Simulation summary

At the SCAN+rVV10 level, PbNb6Ti (space group Amm2) shows a D(E) averaged from about 0.2 eV below to about 0.2 eV above E_F of 1.001 states/eV per atom.
At the rev-vdW-DF2 level, Ga4Nb3Ti (space group Pmm2) (+3% biaxial strain parallel to (001)) shows a D(E) averaged from about 0.2 eV below to about 0.2 eV above E_F of 0.475 states/eV per atom.
According to DFT (PBEsol), TaGe (space group F-43m) has a D(E) averaged from about 0.2 eV below to about 0.2 eV above E_F of 0.829 states/eV per atom, a mean Fermi speed of 3.843 10⁵ m/s and a ΔE (vs. P213 phase) of 1482 meV atom⁻¹.
According to OFR2, CdAg8 (space group I4/mmm) has a D(E) averaged from about 0.2 eV below to about 0.2 eV above E_F of 0.285 states/eV per atom.
At the DFT (PBEsol) level, ZnCo2Hf2 (space group P4/mbm) shows a D(E) averaged from about 0.2 eV below to about 0.2 eV above E_F of 0.982 states/eV per atom.
At the DFT (PBEsol) level, YZnSn2 (space group P4/nmm) (+3.6% uniaxial strain along [100], other dimensions held) shows a D(E) averaged from about 0.2 eV below to about 0.2 eV above E_F of 0.421 states/eV per atom, a strain energy of 10.15 meV atom⁻¹ and a uniaxial stress (tension positive) of 3.954 GPa.
According to r2SCAN+SOC, Mo2As3 (space group C2/m) (-1.6% biaxial strain parallel to (001)) has a D(E) averaged from about 0.2 eV below to about 0.2 eV above E_F of 0.370 states/eV per atom.
At the DFT-LDA level, LaBi (space group P4/mmm) (at 3 GPa) shows a D(E) averaged from about 0.2 eV below to about 0.2 eV above E_F of 0.490 states/eV per atom.
According to r2SCAN+D3(BJ)-ATM+SOC, Zn4RhIrSr2 (space group Amm2) has a D(E) averaged from about 0.2 eV below to about 0.2 eV above E_F of 0.500 states/eV per atom.
At the PBEsol+SOC level, NaCl-type neptunium monophosphide (remark: doubtful: the average over energy may be far from the value at the Fermi level itself, and can even change the other way) shows a D(E) averaged from about 0.2 eV below to about 0.2 eV above E_F of 2.650 states/eV per atom.
At the DFT-LDA level, HfW2ZrC4 (space group C2/m) shows a D(E) averaged from about 0.2 eV below to about 0.2 eV above E_F of 0.295 states/eV per atom.
At the TM level, CuAgNiCo (space group Pmm2) shows a D(E) averaged from about 0.2 eV below to about 0.2 eV above E_F of 0.762 states/eV per atom, a mean Fermi speed of 3.407 10⁵ m/s, a spin polarization P close to the Fermi level of -49.38 % and a largest atomic spin magnetic moment of 1.812 Bohr magnetons.
According to TASK, Ir2SrO6 (space group P-31m) (uniaxial strain ∥ [0001]: +2.25%) has a D(E) averaged from about 0.2 eV below to about 0.2 eV above E_F of 0.509 states/eV per atom, a spin polarization P close to the Fermi level of 50.45 % and a largest atomic spin magnetic moment of 0.598 Bohr magnetons.
According to rev-vdW-DF2, ZrSeTe (space group C2/m) (uniaxial strain ∥ [010]: -0.8%) has a D(E) averaged from about 0.2 eV below to about 0.2 eV above E_F of 0.194 states/eV per atom, a strain energy of 0.461 meV atom⁻¹ and a uniaxial stress (tension positive) of -0.578 GPa.
According to BEEF-vdW, SnAu3Ag (space group C2/c) has a D(E) averaged from about 0.2 eV below to about 0.2 eV above E_F of 0.322 states/eV per atom.
At the r2SCAN-L level, NbAlF3 (space group Pm-3m) (on the lattice of NbInF3) shows a D(E) averaged from about 0.2 eV below to about 0.2 eV above E_F of 1.420 states/eV per atom.